DFT results

Cs₂PtC₂ [P-3m1], +4.5% uniaxial deformation along [0001], cell otherwise fixed by PBEsol (remark: doubtful) -> directionally averaged hole effective mass (harmonic mean) 0.511 m0
InGaAl2O6 [P-3m1] by LDA -> directionally averaged hole effective mass (harmonic mean) 1.404 m0
ZnSnO₂ [Imma] by rev-vdW-DF2 -> directionally averaged hole effective mass (harmonic mean) 1.099 m0
Ga3PAs2 [P3m1] by GLLB-SC -> directionally averaged hole effective mass (harmonic mean) 0.154 m0
WMoS4, sheet, -0.75% uniaxial strain in its plane, at right angles to a shortest lattice vector by GFN1-xTB (tight binding) (remark: doubtful) -> directionally averaged hole effective mass (harmonic mean) 1.211 m0
arsenic(III) iodide [R-3], uniaxial [1-100] strain of +0.8% by rev-vdW-DF2 (remark: doubtful) -> directionally averaged hole effective mass (harmonic mean) 0.965 m0
KLaHf₂O₆ [Amm2] by vdW-DF-cx -> directionally averaged hole effective mass (harmonic mean) 1.317 m0
TiSn₃S₈ [R-3m] by LDA (remark: doubtful) -> directionally averaged hole effective mass (harmonic mean) 0.871 m0
NaLaHf₂O₆ [P4/mmm], in the unit cell of NaLaTi₂O₆ by TPSS (remark: doubtful) -> directionally averaged hole effective mass (harmonic mean) 0.752 m0
K₂AgBi [Cmcm], uniaxial [100] strain of +0.75% by PBE -> directionally averaged hole effective mass (harmonic mean) 1.286 m0, strain energy 0.179 meV per atom, uniaxial stress σ (positive in tension) 0.220 GPa
normal spinel magnesium thioindate by PBEsol (remark: doubtful) -> directionally averaged hole effective mass (harmonic mean) 0.724 m0
YAlGa₂N₄ [I-4] by PBEsol -> directionally averaged hole effective mass (harmonic mean) 1.734 m0
ZrSiC2 [P63mc], -2.25% uniaxial strain along [0001] by PBEsol -> directionally averaged hole effective mass (harmonic mean) 0.819 m0
CaPbTi₂O₆ [Pmm2], P = 2.5 GPa by PBE (remark: doubtful) -> directionally averaged hole effective mass (harmonic mean) 1.415 m0
Bi2Al4O9 [Pbam], -2.25% biaxial strain in the (001) plane, other dimensions held by LAK -> directionally averaged hole effective mass (harmonic mean) 1.700 m0
LiBiCl₄ [C2/m] by PBE+D3(BJ) (remark: doubtful) -> directionally averaged hole effective mass (harmonic mean) 1.587 m0
MoSSe, nanosheet, uniaxial ΔL/L0 = +1.6% along the in-plane direction orthogonal to a shortest lattice vector by LDA (remark: doubtful) -> directionally averaged hole effective mass (harmonic mean) 0.646 m0
Al2O3 [R3m], -1.2% uniaxial strain along [0001] by PBE+D4 -> directionally averaged hole effective mass (harmonic mean) 0.781 m0, strain energy 1.516 meV per atom, uniaxial stress σ (positive in tension) -4.480 GPa
ordered Si₀.₅Ge₀.₅ [P-3m1], uniaxial [0001] strain of -3% by LDA (remark: doubtful: the gap is so narrow that the bands may be inverted) -> directionally averaged hole effective mass (harmonic mean) 0.204 m0
GeSc₂Se₂Te₂ [I-4m2] by PBEsol (remark: doubtful: the gap is so narrow that the bands may be inverted) -> directionally averaged hole effective mass (harmonic mean) 0.239 m0
Pb₂BiTaO₆ [Amm2], (001)-plane biaxial strain: +1% by PBEsol -> directionally averaged hole effective mass (harmonic mean) 0.581 m0, strain energy 1.256 meV per atom, mean in-plane stress (negative in compression) 1.263 GPa
β-lead monoxide [Pbcm], strained +2.25% in shear between [001] and [100] by PBE+D3(BJ) -> directionally averaged hole effective mass (harmonic mean) 2.084 m0, strain energy 0.241 meV per atom, τ 0.173 GPa
Ti₂Sn₃O₁₀ [Cmmm] by PBE -> directionally averaged hole effective mass (harmonic mean) 1.706 m0
sodium indate [R-3m], uniaxial [11-20] strain of +2% by LAK (remark: doubtful) -> directionally averaged hole effective mass (harmonic mean) 1.684 m0
ordered MoS₁.₅Se₀.₅ [R3m] by PBE+D3(BJ) -> directionally averaged hole effective mass (harmonic mean) 0.740 m0
monoclinic NaOH [P21/m], +1.5% biaxial strain in the (010) plane by PBE (remark: doubtful) -> directionally averaged hole effective mass (harmonic mean) 1.358 m0
LaLuAl₂O₆ [R32], +2.4% biaxial strain in (0001), no Poisson relaxation by r2SCAN -> directionally averaged hole effective mass (harmonic mean) 0.953 m0, mean in-plane stress (negative in compression) 11.81 GPa
CdPbO₂ [P4mm], P = 4.5 GPa by rev-vdW-DF2 -> directionally averaged hole effective mass (harmonic mean) 0.423 m0
Zn₇S₆Se [Imm2], (001)-plane biaxial strain: -0.5% by LDA -> directionally averaged hole effective mass (harmonic mean) 0.411 m0, strain energy 0.262 meV per atom, mean in-plane stress (negative in compression) -0.451 GPa
Sc3Al2N5 [C2/m] by LDA -> directionally averaged hole effective mass (harmonic mean) 0.418 m0
Pb₄GeSeTe₄ [R3m] by PBEsol -> directionally averaged hole effective mass (harmonic mean) 0.212 m0
Mg4HfSnO8 [P2/m] by LDA+U (remark: doubtful) -> directionally averaged hole effective mass (harmonic mean) 1.392 m0